crystal & case & functional & remark & molar reaction enthalpy Δ_rH at T = 298 K [kJ mol⁻¹] \\
\hline
gas-phase reaction MoO2Br2 + SiF(OSiH3)3 → MoO(OSi(OSiH3)3)Br2F & second reactant: a molecular model of a fluoride; surface modeled: silica & PW6B95-D3(BJ)//ωB97X-D3(BJ) & not checked against measurements & -14.6 \\